Computed values

With DFT-PBEsol, we obtain for a single Ni adatom on two layers of pseudomorphic Ni on Cu(111) (remark: not checked against measurements; the added element's arrangement is assumed) a ΔE_hop, easy direction of 0.081 eV.